Computed values

DFT-HSE06 predicts that cubic intermetallic Hf₄Ta₄Mn₃Ru₅ [P4̄3m] (remark: doubtful: it includes the strain energy of another functional's geometry) has an energy relative to the composition-weighted average of HfTaMn₂ and HfTaRu₂ in their Fm3̄m forms of -105.3 meV per atom.